Calculated properties

Calculations on the neutral Pd self-interstitial in monoclinic Ti$_4$PdS$_8$ (No. 12) (26-atom cell) with DFT (r2SCAN) yield a largest displacement of a host atom of 0.062 Å. Calculations on the neutral C self-interstitial in monoclinic Si$_2$C (disilicon carbide) (No. 10) (24-atom cell) with DFT (r2SCAN) yield a largest displacement of a host atom of 0.568 Å. Calculations on a neutral As interstitial in CaNi2SiAs (I4mm) (25-atom cell) with DFT (r2SCAN) yield a largest displacement of a host atom of 1.067 Å. With DFT (r2SCAN), we obtain for the neutral Li interstitial in trigonal La$_2$Y$_3$LuO$_9$ (No. 156) (45-atom cell) a largest displacement of a host atom of 0.213 Å. Calculations on the neutral Sn self-interstitial in cubic Pd$_3$Sn$_2$S$_2$ (No. 199) (28-atom cell) with DFT (r2SCAN) yield a largest displacement of a host atom of 2.437 Å. With DFT (r2SCAN), we obtain for a neutral Cu interstitial in SrPtCuAs2 (P4/nmm) (30-atom cell) a largest displacement of a host atom of 0.420 Å. Calculations on the neutral H interstitial in monoclinic TaAu$_4$ (No. 12) (30-atom cell) with DFT (r2SCAN) yield a largest displacement of a host atom of 0.227 Å. With DFT (r2SCAN), we obtain for the neutral O interstitial in tetragonal Au$_8$Cu (No. 139) (27-atom cell) a largest displacement of a host atom of 0.420 Å. With DFT (r2SCAN), we obtain for a neutral H interstitial in hexagonal La2O3 (P-3m1) (30-atom cell) a largest displacement of a host atom of 0.198 Å. With r2SCAN+D3(BJ), we obtain for neutral S(i) in NbMo2ReS8 (Imm2) (24-site supercell) (remark: doubtful: the cells may differ in a second way, such as a distortion that only some of them made, so their differences needn't come from the stated change) a largest displacement of a host atom of 1.001 Å. With DFT (r2SCAN), we obtain for a neutral Si interstitial in Hf2ZrPd4Si4 (C2/m) (33-atom cell) a largest displacement of a host atom of 0.463 Å. With DFT (r2SCAN), we obtain for the neutral O self-interstitial in rhombohedral CoPdO$_3$ (No. 148) (40-atom cell) a largest displacement of a host atom of 1.056 Å. With DFT-PBEsol, we obtain for a neutral Sn interstitial in Sn2Ge6SeTe7 (P1) (32-atom cell) a largest displacement of a host atom of 2.959 Å. Calculations on the neutral P self-interstitial in rhombohedral Y$_8$ZnP$_3$Te$_4$ (No. 166) (32-atom cell) with DFT (r2SCAN) yield a largest displacement of a host atom of 2.491 Å. With DFT (r2SCAN), we obtain for the neutral As self-interstitial in tetragonal K$_2$Sc$_2$As$_2$O (No. 139) (35-atom cell) a largest displacement of a host atom of 1.222 Å. With DFT-PBEsol, we obtain for the neutral Cu interstitial in orthorhombic ordered In$_{0.625}$Ga$_{0.375}$P$_{0.75}$Sb$_{0.25}$ (No. 42) (32-atom cell) a largest displacement of a host atom of 0.111 Å. With DFT (r2SCAN), we obtain for the neutral H interstitial in trigonal WSi$_2$C$_3$ (No. 156) (24-atom cell) a largest displacement of a host atom of 0.190 Å. With DFT (r2SCAN), we obtain for the neutral H interstitial in tetragonal VRh$_6$Al (No. 123) (32-atom cell) a largest displacement of a host atom of 0.093 Å. Calculations on the neutral Y self-interstitial in hexagonal Y$_3$O (No. 182) (24-atom cell) with DFT (r2SCAN) yield a largest displacement of a host atom of 0.488 Å. Calculations on a neutral U-on-Zn antisite in Ba2UZnO6 (Fm-3m) (40-atom cell) with DFT-PBEsol yield a largest displacement of a host atom of 0.479 Å. Calculations on the neutral Cu interstitial in rhombohedral ZnSnO$_3$ (zinc metastannate) (No. 155) (40-atom cell) with DFT (r2SCAN) yield a largest displacement of a host atom of 0.719 Å. With DFT (r2SCAN), we obtain for the neutral C interstitial in trigonal LaAu$_2$AgAl$_2$ (No. 164) (24-atom cell) a largest displacement of a host atom of 0.324 Å. Calculations on the neutral Cu self-interstitial in monoclinic SrCuCrS$_3$ (No. 11) (24-atom cell) with DFT (r2SCAN) yield a largest displacement of a host atom of 0.257 Å. With DFT-PBEsol, we obtain for the neutral Cs self-interstitial in monoclinic Cs$_2$Hg$_3$Se$_4$ (No. 12) (36-atom cell) a largest displacement of a host atom of 3.127 Å.